crystal  symmetry  system  method  remark  ρ(300 K) [uOhm cm]  experiment
HfMo4Ta  Cmmm  -  GGA-PBEsol  -  5  -
Y3AuAg2  P-3m1  -  r²SCAN  -  26  -
Pd2PtTi  Cmcm  using the TiPtNi2 cell parameters  GGA-PBEsol  -  17  -
AuCa2Zn2  Immm  -  r²SCAN  -  18  -
CaGaHf  P4/nmm  -  r²SCAN  -  60  -
Zr3IrZnNiAl3  P-6  -  GGA-PBEsol  -  58  -
Ge2Hf  Fddd  -  GGA-PBEsol  -  13  Ge2Hf (Cmcm): resistivity 58.7 μΩ cm
InSc2Zr  P4/mmm  -  GGA-PBEsol  -  42  -
MoNbSi8W2  Cmmm  -  r²SCAN  -  27  -
B2Ta  I4_1/amd  -  GGA-PBEsol  -  8  B2Ta (P6/mmm): resistivity 32.5 μΩ cm (300 K)
Al2CuHf2Ni3  P-4m2  -  GGA-PBEsol  -  38  -
CuLaSr2  P4mm  using the Ca2LaCu cell parameters  r²SCAN  doubtful  168  -
CuLaSb  P6_3mc  using the LaPtSb cell parameters  r²SCAN  doubtful  172  -
C54 Si2Ti  Fddd  uniaxial strain ∥ [001]: -1.2%  GGA-PBEsol  -  11  unstrained Si2Ti (Fddd): resistivity 16.9 μΩ cm (293 K)
AlLa2Si2  Immm  -  GGA-PBEsol  -  61  -
Al4Ta2Ti  I4/mmm  -  GGA-PBEsol  doubtful  51  -
ScSn  Cmcm  -  r²SCAN  -  26  -
HfN4NbZr2  P3m1  -  r²SCAN  -  50  -
AuNiSbSn  P3m1  -  GGA-PBEsol  -  12  -
Ti5WAu2  P-4m2  -  GGA-PBEsol  -  48  -
NbCuIn2  P4/mmm  -  r²SCAN  -  10  -
CuPd2  P6_3/mmc  -  GGA-PBEsol  -  6  -
AgCu2  I4/mmm  -  GGA-PBEsol  -  2  -
CaMgPd2Si2  P-3m1  -  r²SCAN  -  18  -